[N12] PbSnGe3Si3 in Pm: volume = 24.5 Å³ per atom